First-principles data

We ran r²SCAN and HSE06 on LiSr2Fe2N3 (lithium strontium iron nitride) in C2/c, no. 15 and found that its ε∞ is 6.71, its vibrational part of the static dielectric constant is 7.44, its optical refractive index is 2.59, its refractive index anisotropy (Δn) is 0.464, its sub-gap reflectivity R is 0.196 and its αel is 19.1 Å³ per formula unit.
When KFeMo2O8 (potassium iron molybdenum oxide) in C2/c, no. 15 is calculated with r²SCAN+U and HSE06, the ε∞ is 3.32, the vibrational part of the static dielectric constant is 5.41, the optical refractive index is 1.82, the refractive index anisotropy (Δn) is 0.115, the sub-gap reflectivity R is 0.085 and the αel is 20.7 Å³ per formula unit.